Computed values

## monoclinic PbK₂Br₄ (space group C2/m, #12)
optPBE-vdW results
remark: doubtful: it relaxed to a cell whose proportions differ from the given one's by over 8%
bulk modulus B0: 14 GPa

## TiTa2W3 (space group P4/mmm)
r2SCAN meta-GGA results
lowest zone-center optical phonon frequency (negative if imaginary): 61.91 cm-1